DFT results

Calculations on the reaction Ru(chd)(CO)3* → Ru(CO)3* + chd* on Ru(0001) precovered with 7.5 H per nm² (1.59 nm² cell, chd: 1,3-cyclohexadiene) with rev-vdW-DF2 (remark: DFT didn't follow the whole path) yield a Ru-C bond length in the transition state (breaking bond) of 2.60 Å, a magnitude of the imaginary frequency at the transition state in the rigid-slab approximation of 71 cm⁻¹, a net charge on the adsorbate at the saddle point (Bader partitioning) of -0.84 e and a zero-point energy correction to the forward activation energy of -0.14 eV.